Calculated properties

formula	case	theory	mean bond length from Sn to the ligand's amine N [Å]	mean bond length from Sn to the ligand's alcohol OH [Å]	mean bond length from Sn to hydroxide [Å]	mean bond length from Sn to water [Å]	number of hydrogen bonds donated to the outer waters	number of hydrogen bonds accepted from the outer waters
aqueous [Sn(C2H7NO)(OH)(H2O)]⁺	seesaw, singlet, ligand bound by 1 alcohol OH and 1 amine N, protonated at coordinated alcohol O; ligand, in any protonation state: ethanolamine	B3LYP-D4/C-PCM with 12 explicit outer waters	2.344	2.434	2.115	2.603	6	3